Simulation summary

tetragonal Y$_{2}$MnO$_{2}$Se$_{2}$ (P-4m2) was studied in r2SCAN, where its m*$_{DOS}$ (electrons) equals 3.0 mₑ, its effective density of states in the conduction band at 300 K equals 1.3e+20 cm⁻³, its CB1–CB2 separation within the CBM spin channel equals 0.13 eV, its hole effective mass m$_{h}$* equals 1.3 mₑ, its hole DOS mass m$_{dh}$ equals 2.6 mₑ and its N$_{V}$ (300 K) equals 1.1e+20 cm⁻³.